Calculated properties

Crystal; Space group; System; experiment; Theory; Remark; Result
Cu at the Σ5 (001) twist grain boundary in fcc Al; -; one solute atom per 0.80 nm²; -; r2SCAN; only its sign was checked against measurements; "Rice-Wang ΔW_sep per solute, most favorable free-surface site on either side of the fracture (< 0 embrittling) 0.31 eV; change in work of separation per unit area (solute at its most stable site on either fracture surface) 0.06 J/m^2"
gas-phase dissociative ionization e⁻ + YCl2(NMe2) → YCl(NMe2) + Cl⁺ + 2 e⁻; -; -; -; PBE0-D3(BJ)//ωB97X-D3(BJ); not checked against measurements; thermochemical threshold at 0 K 18.32 eV
HfO2; Pca21; N–C defect pair (N_{O}–C_{O}), charge +3, at a 3-fold site of O, C1 symmetry, local vibrational mode: the 2nd highest of 2; -; r2SCAN; the structure may be metastable in r2SCAN; "proportion of the vibrational mode's kinetic energy localised on the nitrogen of the defect 0.46; proportion of the vibrational mode's kinetic energy localised on the carbon of the defect 0.34; modal KE fraction (O neighbour, 1.45 Å from defect C) 0.10"
4H-SiC; P63mc; S on C's site, 4H polytype, charge +1, spin 1/2, on the hexagonal site of C, about Cs symmetry, nucleus: Si with 4 C at 1.88 to 1.89 Å, 2.71 Å from the atom with the most spin, mean of 2 alike; -; HSE06; "rough, as it's sensitive to the k-mesh; the isotropic part lacks core polarization"; "isotropic hyperfine interaction with the ²⁹Si nucleus -19.1 MHz; anisotropic ²⁹Si hyperfine constant b (A∥ = a + 2b) -1.54 MHz"
Pt(3 3 5) surface; Fm-3m; vicinal to (111), no surface reconstruction; Pt (Fm-3m): mean surface energy 2.28 J/m² (polycrystal); PBEsol; not checked against measurements; surface energy γ 2.02 J/m^2
a 3-atom Zn cluster on monolayer 1T-PtSe2; -; unreacted with the surface; -; rev-vdW-DF2; the same calculation in r2SCAN+rVV10 missed its lab check; heaped or upright form energy, taken relative to the flat-lying form 0.06 eV
one adsorbed bismuth atom at a step with a triangular microfacet (B type) on the (0001) surface of ruthenium; -; -; -; RPBE; -; adatom energy at the step bottom relative to the terrace -0.430 eV
α-Al2O3; R-3c; C on Al's site next to C on Al's site, charge +3, spin 1/2, about C1 symmetry, nucleus: O with 3 Al at 1.80 to 1.84 Å, 2.63 Å from the atom with the most spin; -; PBEsol on HSE06 geometries; -; "¹⁷O A_iso -6.64 MHz; axial component of the ¹⁷O hyperfine tensor, (A∥ − A_iso)/2 -9.55 MHz; ¹⁷O NQCC 3.40 MHz; spin density integrated over the atom's Voronoi cell 0.059 electrons"